Relaxed structures from a DFT study of interstitial H near the interface of SiO2 on Si0.75Ge0.25(001) strained to Si

They can include metastable forms and reference structures, such as a clean host or a free molecule. Learned potentials proposed many of the starting structures, and made any amorphous part.

A periodic cell (Ge20H7O69Si113, charge +1), relaxed in r2SCAN:
209
Lattice="10.8886 0 0 0 10.8886 0 0.5327 0.1803 30.2467" pbc="T T T"
O 2.815 8.178 0.103
O 8.355 2.726 0.275
Si 1.645 7.101 0.545
Si 4.392 4.098 0.605
Si 1.207 1.303 0.709
Si 7.271 1.574 0.739
Si 7.463 7.385 0.727
Si 9.139 9.107 0.721
Si 9.452 3.809 0.838
Si 2.812 5.42 1.806
Si 2.807 0.046 1.949
Si 0.09 8.197 1.936
Si 5.683 2.766 2.018
Si 8.314 5.538 2.007
Si 8.302 10.849 2.081
Si 0.051 2.654 2.208
Si 5.781 8.063 2.168
Si 4.16 6.783 3.243
Si 4.23 1.397 3.291
Si 1.526 4.096 3.322
Si 1.462 9.549 3.31
Si 6.982 4.143 3.385
Si 9.715 6.823 3.383
Si 9.612 1.291 3.509
Si 6.918 9.577 3.477
Si 2.897 2.758 4.699
Si 2.857 8.189 4.662
Ge 5.504 0.035 4.802
Si 8.3 2.759 4.784
Ge 0.153 5.42 4.768
Ge 5.551 5.46 4.752
Si 8.358 8.182 4.773
Ge 0.139 10.833 4.827
Ge 1.529 1.406 6.141
Ge 1.537 6.844 6.143
Si 4.155 9.507 6.142
Ge 6.928 1.42 6.188
Si 4.19 4.09 6.157
Si 9.662 4.067 6.172
Ge 6.952 6.851 6.157
Si 9.647 9.508 6.221
Si 8.312 5.431 7.536
Si 5.543 8.204 7.538
Si 2.847 10.886 7.537
Si 11.018 2.733 7.554
Si 5.554 2.774 7.561
Si 2.87 5.451 7.551
Si 0.136 8.165 7.558
Si 8.298 10.901 7.561
Si 4.185 1.396 8.876
Si 9.644 1.385 8.925
Si 1.51 4.076 8.899
Si 6.953 4.094 8.914
Si 4.208 6.836 8.918
Si 9.656 6.803 8.89
Si 1.492 9.53 8.906
Si 6.918 9.544 8.901
Si 8.295 8.171 10.231
Si 2.88 2.748 10.281
Si 8.305 2.755 10.307
Ge 5.576 5.45 10.305
Ge 11.005 5.411 10.283
Si 2.858 8.208 10.291
Ge 5.526 10.922 10.277
Ge 10.999 10.873 10.308
Ge 1.535 1.382 11.693
Ge 6.892 1.424 11.712
Si 4.219 4.076 11.703
Si 9.657 4.073 11.718
Ge 1.516 6.8 11.683
Ge 6.98 6.84 11.711
Si 9.597 9.482 11.653
Si 4.171 9.577 11.695
Si 10.936 8.11 13.015
Si 5.56 8.245 13.012
Si 8.223 10.831 12.996
Si 11.04 2.726 13.064
Si 2.911 5.439 13.08
Si 8.336 5.439 13.112
Si 2.86 10.912 13.146
Si 5.537 2.791 13.172
Si 9.602 1.296 14.261
Si 1.418 9.436 14.322
Si 1.556 4.066 14.422
Si 4.268 6.893 14.382
Si 6.883 9.535 14.442
Si 6.976 4.142 14.517
Si 9.65 6.807 14.512
Si 4.186 1.427 14.57
Si 10.896 10.759 15.594
Si 8.374 2.658 15.716
Si 2.802 8.165 15.707
Ge 11.09 5.417 15.832
Si 8.277 8.228 15.815
Ge 5.769 5.749 15.853
Ge 5.579 10.924 15.915
Si 3.028 2.98 15.957
O 1.077 0.907 16.283
Si 10.079 3.62 16.997
Si 4.208 4.611 17.096
Si 1.813 6.584 17.136
Si 3.952 9.62 17.098
Si 9.422 9.765 17.112
Si 7.296 1.167 17.166
Si 0.814 2.005 17.449
O 2.321 2.626 17.454
Ge 6.94 7.189 17.505
O 3.027 5.615 17.658
O 8.368 10.911 17.659
H 3.02 10.546 17.799
O 5.016 3.986 18.36
H 9.652 3.988 18.358
O 1.107 7.23 18.45
O 9.995 8.978 18.432
O 6.795 2.014 18.465
Si 5.336 8.574 18.614
O 11.206 1.187 18.753
Si 6.318 3.415 19.121
O 7.549 4.479 19.143
O 9.593 6.426 19.19
Si 10.633 7.683 19.185
Si 8.012 6.031 19.377
O 5.924 9.871 19.452
O 4.757 7.537 19.755
Si 10.921 1.237 20.343
O 5.846 3.13 20.623
O 9.329 1.178 20.699
O 11.037 8.145 20.68
O 0.666 2.617 20.861
O 4.646 0.809 21.024
O 7.738 6.336 20.96
Si 5.632 10.423 20.955
O 0.705 10.787 20.979
O 3.251 2.992 21.23
Si 4.557 7.678 21.364
Si 4.706 2.365 21.472
O 1.571 4.983 21.613
Si 10.937 9.453 21.629
O 7.037 10.896 21.568
O 3.031 7.277 21.711
Si 8.591 0.268 21.832
Si 1.768 3.363 21.769
O 4.925 9.208 21.773
O 9.358 9.732 21.89
O 5.511 6.677 22.191
Si 7.009 6.118 22.396
Si 2.322 6.08 22.534
O 6.99 4.562 22.869
O 5.19 2.554 23.01
O 0.795 9.176 23.027
O 8.723 1.012 23.254
O 1.495 2.835 23.27
O 3.463 5.239 23.322
O 7.703 6.983 23.577
O 1.353 6.698 23.665
Si 6.196 3.522 23.836
H 1.963 3.233 24.01
Si 0.67 8.062 24.187
O 10.025 7.733 24.479
Si 8.073 1.219 24.708
O 7.186 2.574 24.695
O 5.34 4.404 24.898
Si 3.907 5.138 24.859
Si 8.582 7.216 24.909
O 7.176 10.799 25.108
O 2.75 4.216 25.539
O 4.003 6.606 25.522
O 1.347 8.607 25.536
O 9.305 1.427 25.739
O 8.705 5.805 25.716
O 7.961 8.362 25.882
O 5.443 8.832 25.973
Si 6.897 9.557 26.12
H 2.791 10.615 26.103
O 0.752 2.685 26.363
Si 4.528 7.658 26.635
Si 2.124 9.443 26.676
Si 10.147 2.237 26.842
Si 2.033 3.556 26.822
O 9.351 3.611 27.198
Si 8.958 5.186 27.187
O 3.252 8.42 27.3
O 3.111 2.595 27.55
O 6.996 10.199 27.614
O 5.33 4.064 27.657
O 5.361 6.774 27.723
O 1.624 4.756 27.819
O 1.068 9.956 27.807
O 10.175 6.03 27.885
O 7.6 5.366 28.043
O 10.34 1.208 28.091
O 5.302 1.349 28.056
Si 4.549 2.767 28.257
Si 6.013 5.403 28.295
Si 6.248 0.205 28.725
Si 0.568 5.539 28.748
Si 10.979 10.783 28.795
H 3.066 10.583 29.163
O 9.867 9.749 29.387
O 1.363 6.753 29.464
O 7.321 1.004 29.624
H 7.626 7.272 29.576
O 5.4 10.069 29.674
O 4.362 3.107 29.839
H 2.281 2.37 29.923
O 10.902 4.506 29.855
O 5.756 5.341 29.907
O 0.829 0.366 30.167
Si 3.86 9.913 30.207

A periodic cell (Ge20H7O69Si113, net moment 1 μB), relaxed in HSE06:
209
Lattice="10.8886 0 0 0 10.8886 0 0.5327 0.1803 30.2467" pbc="T T T"
O 2.808 8.161 0.107
O 8.341 2.725 0.303
Si 4.399 4.115 0.637
Si 1.65 7.09 0.583
Si 1.208 1.311 0.739
Si 7.267 1.57 0.773
Si 7.447 7.394 0.793
Si 9.138 9.104 0.761
Si 9.438 3.808 0.873
Si 2.833 5.438 1.849
Si 2.791 0.045 1.949
Si 5.682 2.764 2.044
Si 8.312 5.542 2
Si 0.094 8.192 1.963
Si 5.685 8.183 2.101
Si 8.3 10.851 2.11
Si 0.041 2.656 2.219
Si 4.223 1.385 3.298
Si 1.533 4.091 3.331
Si 4.203 6.79 3.274
Si 1.474 9.542 3.328
Si 6.993 4.145 3.401
Si 9.709 6.812 3.394
Si 9.617 1.288 3.53
Si 6.922 9.559 3.486
Si 2.899 2.751 4.701
Si 2.874 8.182 4.66
Ge 5.516 0.029 4.796
Si 8.309 2.759 4.787
Ge 0.158 5.416 4.769
Ge 5.538 5.447 4.753
Si 8.353 8.193 4.765
Ge 0.14 10.821 4.833
Ge 1.532 1.399 6.144
Ge 1.547 6.842 6.14
Si 4.161 9.505 6.143
Ge 6.932 1.418 6.187
Si 4.201 4.071 6.163
Si 9.669 4.062 6.178
Ge 6.956 6.841 6.15
Si 9.651 9.489 6.226
Si 2.879 5.444 7.54
Si 8.314 5.43 7.524
Si 5.55 8.197 7.527
Si 2.855 10.878 7.532
Si 0.133 2.727 7.552
Si 5.557 2.763 7.563
Si 0.142 8.159 7.555
Si 8.303 10.892 7.55
Si 4.191 1.384 8.872
Si 9.646 1.377 8.915
Si 1.519 4.071 8.889
Si 6.962 4.087 8.903
Si 4.212 6.832 8.906
Si 9.659 6.795 8.881
Si 1.499 9.521 8.898
Si 6.924 9.537 8.891
Si 8.3 8.165 10.214
Si 2.886 2.742 10.265
Si 8.308 2.749 10.292
Ge 5.581 5.443 10.287
Ge 11.01 5.405 10.268
Si 2.864 8.202 10.278
Ge 5.532 10.912 10.267
Ge 11.002 10.864 10.292
Si 9.6 9.475 11.637
Ge 1.539 1.375 11.675
Ge 6.897 1.419 11.702
Si 4.223 4.07 11.685
Si 9.66 4.067 11.7
Ge 1.519 6.795 11.672
Ge 6.982 6.837 11.693
Si 4.172 9.57 11.682
Si 11.041 2.721 13.039
Si 10.937 8.11 13.001
Si 5.558 8.239 12.992
Si 8.23 10.821 12.98
Si 2.917 5.432 13.059
Si 8.337 5.433 13.088
Si 2.862 10.905 13.128
Si 5.536 2.786 13.153
Si 9.612 1.29 14.238
Si 1.421 9.436 14.308
Si 1.556 4.058 14.393
Si 4.268 6.888 14.361
Si 6.88 9.528 14.418
Si 6.976 4.138 14.49
Si 9.643 6.805 14.486
Si 4.182 1.423 14.55
Si 10.894 10.754 15.577
Si 8.373 2.65 15.677
Si 2.804 8.158 15.688
Ge 11.091 5.414 15.792
Ge 5.77 5.745 15.831
Si 8.26 8.214 15.793
Si 3.017 2.975 15.93
Ge 5.578 10.918 15.889
O 1.062 0.877 16.312
Si 10.072 3.621 16.952
Si 7.298 1.166 17.131
Si 4.201 4.604 17.064
Si 1.81 6.574 17.107
Si 3.957 9.611 17.078
Si 9.407 9.754 17.072
Si 0.803 2.013 17.435
O 2.309 2.629 17.425
Ge 6.931 7.18 17.497
O 3.023 5.607 17.629
O 8.366 10.908 17.623
H 3.026 10.536 17.779
O 5.017 3.982 18.326
H 9.63 4.003 18.304
O 6.801 2.022 18.426
O 1.092 7.214 18.418
O 9.988 8.963 18.385
Si 5.329 8.571 18.606
O 11.199 1.25 18.771
Si 6.312 3.411 19.092
O 7.54 4.477 19.141
O 9.584 6.429 19.189
Si 10.626 7.682 19.152
Si 8.007 6.027 19.375
O 5.912 9.867 19.447
O 4.747 7.546 19.756
Si 10.912 1.265 20.354
O 5.824 3.115 20.587
O 11.041 8.168 20.635
O 9.323 1.199 20.711
O 0.651 2.631 20.908
Si 5.625 10.423 20.944
O 4.634 0.803 21.013
O 7.742 6.321 20.961
O 0.693 10.804 20.965
O 3.239 2.987 21.231
Si 4.561 7.684 21.362
Si 4.696 2.36 21.452
O 7.03 10.902 21.549
Si 10.926 9.462 21.596
O 1.578 4.986 21.651
O 3.041 7.274 21.719
Si 8.583 0.268 21.822
Si 1.77 3.367 21.798
O 4.923 9.213 21.77
O 9.347 9.732 21.843
O 5.527 6.696 22.186
Si 7.015 6.119 22.398
Si 2.327 6.094 22.559
O 6.967 4.565 22.868
O 5.19 2.55 22.982
O 0.772 9.183 22.996
O 8.718 0.977 23.257
O 1.521 2.832 23.297
O 3.463 5.262 23.353
O 7.719 6.967 23.583
O 1.353 6.731 23.669
Si 6.183 3.512 23.825
H 1.961 3.248 24.042
Si 0.661 8.095 24.179
O 10.021 7.758 24.479
Si 8.072 1.214 24.707
O 7.183 2.563 24.662
O 5.319 4.365 24.898
Si 3.905 5.13 24.888
Si 8.586 7.228 24.92
O 7.172 10.805 25.12
O 1.341 8.669 25.509
O 2.732 4.223 25.555
O 4.035 6.59 25.551
O 9.306 1.451 25.721
O 8.729 5.83 25.737
O 7.95 8.377 25.873
O 5.44 8.836 25.998
Si 6.889 9.569 26.14
H 2.798 10.636 26.137
O 0.75 2.684 26.392
Si 4.525 7.662 26.661
Si 2.112 9.463 26.685
Si 2.026 3.562 26.849
Si 10.137 2.239 26.851
O 9.342 3.616 27.19
Si 8.961 5.195 27.207
O 3.225 8.413 27.281
O 3.119 2.617 27.565
O 6.986 10.227 27.62
O 5.323 4.096 27.674
O 1.611 4.761 27.835
O 5.354 6.794 27.759
O 1.045 9.964 27.804
O 10.176 6.02 27.917
O 7.593 5.381 28.037
O 10.306 1.187 28.076
O 5.317 1.388 28.069
Si 4.554 2.797 28.281
Si 6.014 5.424 28.326
Si 6.235 0.224 28.743
Si 0.561 5.522 28.79
Si 10.966 10.786 28.811
H 3.031 10.556 29.199
O 9.878 9.745 29.423
O 1.36 6.722 29.512
H 7.655 7.319 29.62
O 5.366 10.081 29.646
O 7.303 0.998 29.661
O 4.362 3.141 29.853
O 10.892 4.474 29.87
O 5.771 5.348 29.931
H 2.307 2.39 29.978
O 0.826 0.408 30.15
Si 3.848 9.899 30.235

A periodic cell (Ge40H13O138Si226, charge +1), relaxed in HSE06:
417
Lattice="10.8886 10.8886 0 -10.8886 10.8886 0 0.5327 0.1803 30.2467" pbc="T T T"
O -8.065 8.189 0.168
O -2.558 2.706 0.266
O -2.559 13.593 0.265
Si 1.588 7.017 0.646
Si -6.945 9.31 0.638
Si -6.462 14.994 0.638
Si 4.413 15.013 0.633
Si 1.668 17.982 0.602
Si -1.751 9.107 0.745
Si 4.016 9.389 0.679
Si -9.601 12.148 0.711
Si 1.278 12.16 0.704
Si -3.431 7.364 0.776
Si -3.635 12.447 0.765
Si 7.257 12.452 0.774
Si -1.443 14.663 0.841
Si -3.414 18.255 0.768
Si -1.729 19.996 0.752
Si -1.443 3.769 0.855
Si 2.849 5.406 1.872
Si -5.301 8.196 1.95
Si 2.83 16.307 1.854
Si -2.564 5.513 1.983
Si 0.085 8.222 1.983
Si 5.603 8.175 1.959
Si -8.064 10.91 1.978
Si 2.803 10.928 1.996
Si 5.683 13.654 2.049
Si -2.562 16.401 1.985
Si 0.101 19.085 1.97
Si -2.593 10.847 2.102
Si 8.303 10.847 2.099
Si -5.206 13.639 2.061
Si 0.063 2.597 2.177
Si 0.06 13.496 2.176
Si 1.504 4.062 3.324
Si -6.679 6.776 3.265
Si 4.203 6.785 3.281
Si -9.414 9.541 3.348
Si -6.679 12.281 3.324
Si 4.224 12.292 3.328
Si 1.517 14.956 3.313
Si -3.891 4.141 3.402
Si -1.187 6.796 3.383
Si -4.03 9.545 3.407
Si 1.479 9.537 3.366
Si 6.863 9.555 3.411
Si -3.89 15.027 3.397
Si -1.182 17.691 3.377
Si -1.269 12.17 3.513
Si 9.622 12.166 3.522
Si -8.015 8.165 4.662
Si -2.588 8.186 4.713
Si 2.874 8.167 4.683
Si -8.007 13.641 4.715
Si 2.877 13.644 4.714
Ge -5.344 16.33 4.747
Ge 5.538 16.335 4.744
Si -2.586 19.068 4.711
Si -2.575 2.751 4.781
Ge 0.15 5.408 4.763
Ge 0.123 10.825 4.841
Ge -5.376 10.908 4.785
Ge 5.514 10.91 4.79
Si -2.576 13.639 4.782
Ge 0.151 16.294 4.754
Ge 0.131 21.704 4.838
Ge -3.941 6.834 6.147
Ge 1.536 6.822 6.145
Si -6.729 9.499 6.135
Si 4.164 9.505 6.145
Ge -3.941 17.726 6.149
Ge 1.54 17.713 6.132
Si -1.222 4.055 6.175
Si -1.274 9.474 6.188
Ge -9.369 12.278 6.153
Ge -3.957 12.292 6.176
Ge 1.523 12.279 6.155
Ge 6.935 12.295 6.18
Si -1.219 14.946 6.17
Si -6.695 14.965 6.153
Si 4.197 14.965 6.151
Si -1.274 20.364 6.186
Si -2.577 5.424 7.519
Si 2.878 5.437 7.549
Si -5.344 8.196 7.526
Si 0.114 8.153 7.534
Si 5.546 8.194 7.532
Si -8.036 10.867 7.53
Si -2.591 10.881 7.545
Si 2.85 10.869 7.536
Si 8.299 10.878 7.546
Si -5.338 13.646 7.546
Si 5.549 13.646 7.548
Si -2.577 16.31 7.517
Si 2.876 16.327 7.542
Si 0.116 19.038 7.527
Si 0.127 2.725 7.558
Si 0.125 13.614 7.557
Si 1.518 4.063 8.893
Si -1.238 6.79 8.877
Si 4.205 6.831 8.909
Si -3.968 9.53 8.89
Si 1.482 9.508 8.883
Si 6.922 9.531 8.893
Si -6.702 12.27 8.863
Si -1.252 12.259 8.911
Si 4.187 12.271 8.867
Si 9.637 12.259 8.912
Si -3.933 14.967 8.892
Si 1.518 14.952 8.889
Si 6.956 14.967 8.893
Si -1.237 17.678 8.875
Si 4.205 17.719 8.903
Si 1.482 20.396 8.877
Si -2.594 8.158 10.219
Si -2.592 19.044 10.219
Ge 0.121 5.407 10.267
Si 2.848 8.196 10.278
Ge -5.358 10.914 10.263
Ge 0.11 10.86 10.285
Ge 5.53 10.913 10.265
Si -8.004 13.621 10.269
Si -2.591 13.631 10.292
Si 2.882 13.623 10.269
Si 8.298 13.631 10.292
Ge -5.308 16.327 10.283
Ge 0.12 16.294 10.265
Ge 5.58 16.329 10.28
Si 2.848 19.085 10.273
Ge 0.112 21.747 10.283
Si -1.289 9.473 11.634
Si 9.601 9.472 11.633
Si -1.232 4.065 11.692
Ge -3.913 6.829 11.694
Ge 1.513 6.79 11.68
Si -6.725 9.57 11.668
Si 4.163 9.569 11.671
Ge -9.355 12.254 11.673
Ge -3.999 12.304 11.707
Ge 1.533 12.253 11.674
Ge 6.891 12.304 11.707
Si -6.665 14.954 11.681
Si -1.233 14.953 11.692
Si 4.223 14.956 11.678
Ge -3.912 17.716 11.695
Ge 1.513 17.679 11.677
Si 0.148 2.718 13.034
Si 0.046 8.112 13.007
Si -5.34 8.238 12.987
Si 5.548 8.236 12.988
Si -2.659 10.817 12.981
Si 8.231 10.816 12.978
Si 0.147 13.605 13.034
Si 0.047 18.999 13.007
Si -2.552 5.427 13.088
Si 2.918 5.422 13.064
Si -8.028 10.899 13.127
Si 2.859 10.899 13.128
Si -2.553 16.313 13.089
Si 2.918 16.311 13.062
Si -5.359 13.674 13.163
Si 5.529 13.676 13.159
Si -1.277 12.176 14.239
Si 9.612 12.176 14.235
Si 1.423 9.435 14.314
Si 1.425 20.323 14.312
Si 1.555 4.048 14.395
Si 4.262 6.886 14.362
Si -4.013 9.526 14.414
Si 6.877 9.525 14.411
Si 1.555 14.934 14.392
Si 4.263 17.775 14.359
Si -1.249 6.804 14.486
Si -3.913 15.021 14.494
Si 6.975 15.023 14.49
Si -1.248 17.689 14.485
Si -6.715 12.307 14.554
Si 4.175 12.309 14.55
Si 0.01 10.759 15.583
Si 10.899 10.758 15.578
Si 2.807 8.158 15.698
Si -2.513 13.533 15.684
Si 8.376 13.535 15.677
Si 2.808 19.045 15.696
Ge 0.205 5.415 15.792
Ge 5.768 5.747 15.835
Ge -5.117 5.751 15.831
Si -2.628 8.219 15.796
Si 8.258 8.216 15.792
Ge 0.204 16.295 15.79
Si 3.011 2.969 15.941
Ge -5.312 10.912 15.894
Ge 5.58 10.916 15.887
Si 3.014 13.858 15.938
O 1.063 0.892 16.303
O 1.066 11.781 16.305
Si -0.817 3.626 16.951
Si -0.814 14.508 16.958
Si 4.2 4.605 17.072
Si 1.809 6.576 17.112
Si -6.929 9.608 17.093
Si 3.961 9.617 17.085
Si -1.479 9.759 17.079
Si 9.408 9.757 17.071
Si -3.594 12.054 17.134
Si 7.298 12.055 17.129
Si 4.204 15.494 17.066
Si 1.81 17.458 17.103
Si 0.799 2.019 17.436
O 2.307 2.631 17.439
Si 0.807 12.904 17.443
O 2.312 13.52 17.437
Ge -3.955 7.186 17.5
Ge 6.93 7.186 17.498
O 3.019 5.606 17.636
O -2.522 10.911 17.629
O 8.367 10.91 17.622
O 3.023 16.493 17.631
H -7.864 10.539 17.78
H 3.028 10.547 17.775
H -1.261 4.008 18.302
O -5.873 14.873 18.335
H -1.258 14.894 18.308
O 5.023 14.874 18.327
O 1.096 7.222 18.423
O -0.898 8.971 18.394
O -4.088 12.916 18.427
O 6.808 12.918 18.422
O 1.092 18.102 18.411
O -0.9 19.853 18.382
Si -5.551 8.573 18.623
Si 5.334 8.579 18.615
O 0.293 1.25 18.765
O 0.316 12.129 18.775
O -3.34 4.487 19.139
Si -4.572 14.306 19.094
Si 6.323 14.308 19.089
O -3.346 15.373 19.138
Si -0.26 18.571 19.146
O -1.296 6.438 19.198
Si -0.256 7.691 19.16
O -1.303 17.32 19.189
Si -2.874 6.035 19.375
Si -2.88 16.922 19.373
O -4.969 9.876 19.455
O 5.923 9.874 19.454
O -6.108 7.547 19.785
O 4.758 7.556 19.769
Si 0.025 1.273 20.352
Si 0.039 12.158 20.36
O 0.159 8.179 20.646
O -5.046 14.016 20.596
O 5.844 14.015 20.587
O 0.16 19.059 20.628
O -1.548 12.098 20.731
O 9.33 12.109 20.736
O 0.67 2.638 20.89
Si 5.633 10.437 20.948
O 0.672 13.529 20.896
O -3.143 6.333 20.96
Si -5.249 10.435 20.952
O -10.195 10.81 20.958
O 0.708 10.812 20.982
O -6.238 11.705 21.024
O 4.641 11.705 21.011
O -3.146 17.219 20.96
O -7.631 13.886 21.237
O 3.259 13.893 21.232
Si -6.302 7.699 21.39
Si 4.572 7.701 21.374
Si 4.713 13.261 21.449
Si -6.174 13.261 21.46
O 1.602 4.992 21.639
Si 0.051 9.472 21.61
O -3.842 10.912 21.555
O 7.034 10.922 21.561
O 1.596 15.887 21.642
Si 0.038 20.355 21.583
O 3.05 7.295 21.733
O 3.065 18.178 21.738
Si 1.783 3.372 21.786
O -5.952 9.233 21.787
O 4.93 9.232 21.781
O 9.345 9.732 21.825
Si -2.292 11.168 21.838
Si 8.589 11.16 21.832
Si 1.786 14.268 21.789
O -1.526 9.744 21.869
O -5.328 6.734 22.236
O 5.54 6.72 22.208
Si -3.839 6.142 22.412
Si -3.86 17.024 22.402
Si 2.332 6.105 22.552
Si 2.335 16.995 22.558
O -3.896 4.589 22.884
O -3.908 15.473 22.88
O 0.782 9.191 23.017
O 5.213 13.45 22.978
O -5.687 13.458 22.993
O 0.764 20.079 22.988
O 1.52 2.844 23.286
O 8.73 11.834 23.286
O -2.171 11.874 23.278
O 1.531 13.735 23.289
O 3.473 5.301 23.37
O 3.471 16.168 23.359
O 1.326 6.719 23.65
O -3.084 6.986 23.575
O -3.142 17.869 23.584
O 1.336 17.621 23.654
Si -4.693 14.419 23.833
Si 6.203 14.413 23.822
H 1.972 3.248 24.029
H 1.976 14.15 24.031
Si 0.696 8.097 24.193
Si 0.668 18.994 24.173
O -0.857 18.684 24.528
O -0.818 7.813 24.6
Si -2.816 12.118 24.725
Si 8.075 12.105 24.723
O -3.699 13.472 24.68
O 7.201 13.461 24.661
Si 3.908 5.137 24.899
Si -2.273 7.253 24.945
O -5.558 15.279 24.905
O 5.332 15.254 24.897
Si 3.92 16.022 24.889
Si -2.294 18.131 24.932
O -3.715 10.826 25.156
O 7.157 10.821 25.158
O 2.736 4.215 25.544
O 1.489 8.63 25.491
O 2.745 15.111 25.546
O 1.389 19.568 25.479
O 4.011 6.579 25.624
O 4.051 17.468 25.578
O -1.581 12.348 25.744
O -2.145 5.844 25.751
O 9.297 12.336 25.754
O -2.149 16.732 25.751
O -2.951 8.386 25.891
O 7.92 8.376 25.887
O -5.461 8.845 25.96
O 5.407 8.84 25.99
Si -4.019 9.576 26.148
Si 6.865 9.571 26.148
H -8.043 10.642 26.126
H 2.91 10.607 26.175
O 0.751 2.687 26.39
O 0.761 13.58 26.384
Si -6.354 7.677 26.661
Si 4.548 7.656 26.692
Si -8.74 9.468 26.662
Si 2.173 9.451 26.69
Si 2.024 3.567 26.838
Si 2.031 14.466 26.839
Si -0.745 2.24 26.866
Si -0.734 13.137 26.856
O -1.528 3.625 27.21
Si -1.925 5.2 27.215
O -1.519 14.516 27.209
Si -1.905 16.095 27.216
O -7.651 8.417 27.285
O 3.265 8.41 27.417
O -7.773 13.528 27.574
O 3.116 13.522 27.572
O -3.975 10.2 27.65
O 6.908 10.196 27.652
O -5.588 15.049 27.665
O 5.287 15.062 27.656
O 1.61 4.783 27.811
O 5.394 6.84 27.811
O -5.498 6.854 27.776
O 1.089 9.941 27.784
O 1.617 15.669 27.821
O 1.078 20.858 27.771
O -0.718 6.035 27.94
O -0.702 16.931 27.933
O -3.293 5.377 28.044
O -5.53 12.349 27.997
O 5.365 12.36 27.986
O -3.277 16.266 28.049
O -0.536 12.076 28.077
O 10.336 12.083 28.096
Si -6.327 13.724 28.257
Si 4.561 13.738 28.252
Si -4.85 16.33 28.343
Si 6.017 16.355 28.33
Si -4.738 11.132 28.728
Si 6.165 11.156 28.714
Si 0.561 5.514 28.782
Si 0.124 10.776 28.789
Si 11.014 10.776 28.793
Si 0.581 16.428 28.792
H 3.321 8.404 29.229
O -0.971 9.754 29.415
O 9.913 9.755 29.419
O 1.385 6.716 29.512
O 5.108 10.222 29.544
O 1.393 17.617 29.52
H -3.165 7.304 29.587
O -5.777 10.206 29.554
H -3.182 18.202 29.586
O -3.666 11.835 29.704
O 7.221 11.836 29.711
O -6.493 14.04 29.838
O 4.404 14.037 29.836
O 0.028 4.468 29.872
O 0.019 15.362 29.857
O -5.097 16.25 29.948
O 5.776 16.261 29.936
H 2.371 2.38 29.982
H 2.387 13.268 29.979
O -9.941 11.242 30.099
O 0.97 11.234 30.083
O 3.339 8.379 30.224
